| formula | space group | system | experimental value | functional | computed smallest direct gap [eV] |
|---|---|---|---|---|---|
| tetragonal perovskite PbTiO₃ | - | - | - | HSEsol | 3.465 |
| 14H-SiC | P3m1 | +1.5% biaxial strain in the (10-10) plane, other dimensions held | unstrained SiC (3C, F-43m): smallest direct gap 6.0 eV (298 K) | GLLB-SC | 4.112 |
| O3-NaScO2 | R-3m | - | - | rev-vdW-DF2 | 4.732 |
| CdPbTe2 | P3m1 | - | - | B3LYP | 2.310 |
| Mg2TiZrO6 | R3 | - | - | GW (G0W0 from PBEsol) | 6.072 |
| Ga₃NO₃ | R3̄m | uniaxial [112̄0] strain of +2%, laterally clamped | - | HSE06@PBE | 2.834 |
| ordered In₀.₅Al₀.₅N | P3m1 | - | In0.5Al0.5N (alloy, wurtzite, P63mc): optical gap 2.56 eV (film, sputtered on sapphire, degenerate n-type 10^20-10^21 cm-3, Burstein-Moss shifted) | HSE06 | 1.729 |
| γ-Si3N4 | Fd-3m | - | band gap 4.8 eV (c (cubic)) | HSE06@PBE | 4.824 |